Calculated properties

When a thin (010)-oriented layer of ZrSiN2F2 (film thickness ~7 Å, plane indexed on the ordered lattice) is calculated with DFT-LDA, the conduction band minimum below the vacuum level is 3.39 eV. When an InAlO3(10-10) slab (P6_3/mmc) (11.3-Å-thick slab) is calculated with DFT (PBEsol), the conduction band minimum below the vacuum level is 4.28 eV. We ran DFT (PBE) on an YAlO3(11-20) slab (R-3c) (10.6-Å-thick slab) and found that its conduction band minimum below the vacuum level is 2.46 eV. We ran PBE+D3(BJ) on the (001) surface of BaCO3 (Pnma) (17.7 Å film) and found that its conduction band minimum below the vacuum level is 0.53 eV.